First-principles data

At the r2SCAN level, Co3GeSi5 (P-3m1) shows an enthalpy of formation of -0.32 eV per atom.
At the HSE06+D3 level, 2H-CrS2 (P63/mmc) shows an enthalpy of formation of -0.56 eV per atom.
According to r2SCAN, CoSiTa$_4$ (I422) has an enthalpy of formation of -0.43 eV per atom.
At the rev-vdW-DF2 level, BiCa$_2$O (I4/mcm) shows an enthalpy of formation of -1.93 eV per atom.
According to r2SCAN, Be$_2$Ti (P6/mmm) (no spin) has an enthalpy of formation of -0.16 eV per atom.
According to rev-vdW-DF2, AsSeZr (Immm) has an enthalpy of formation of -1.17 eV per atom.
At the PBEsol level, NaRhPdSb (P4/nmm) shows an enthalpy of formation of -0.27 eV per atom.
According to r2SCAN, NiAlGe (F-43m) has an enthalpy of formation of -0.42 eV per atom.
At the r2SCAN level, InS$_2$Ti (P6$_3$/mmc) shows an enthalpy of formation of -1.15 eV per atom.
According to r2SCAN+rVV10, Al$_4$GeSiTe$_2$ (P3m1) has an enthalpy of formation of -0.19 eV per atom.
At the r2SCAN level, B$_3$Sc (P6/mmm) shows an enthalpy of formation of -0.36 eV per atom.
At the r2SCAN level, CoFe$_3$ (P4/mmm) shows an enthalpy of formation of -0.12 eV per atom.